Computed values

crystal; symmetry; method; remark; net moment [μB/atom]
Ga9Ni2Tb3; #71; r2SCAN meta-GGA; 4f moments left out; 0.0
KMnNaO2; #15; r²SCAN+U; -; 0.0